Simulation summary

Compound & Space group & Case & Functional & Transport effective mass at an electron density of 10¹⁹ cm⁻³ and 600 K [mₑ] & Maximum n-type power factor at 600 K (τ = 10 fs) [μW/(cm K²)] & Best-axis power factor S²σ at optimal electron doping at 600 K for a relaxation time of 10 fs [μW/(cm K²)] & Transport effective mass at a hole density of 10¹⁹ cm⁻³ and 600 K [mₑ] & Peak thermoelectric power factor (PF) for holes at 600 K with a constant relaxation time of 10 fs [μW/(cm K²)] & Maximum p-type power factor along the best axis at 600 K (τ = 10 fs) [μW/(cm K²)] \\
\hline
K2 Ni3 Se4 & Fddd & temperature: 600, doping: 19 & r2SCAN with spin-orbit coupling & 1.36 & 30.7 & 40.5 & 1.78 & 22.3 & 34.8 \\
Ge3 Li1 Sb1 Te5 & R3m & temperature: 600, doping: 19 & r2SCAN with spin-orbit coupling & 0.40 & 25.3 & 32.5 & 0.39 & 22.9 & 26.5 \\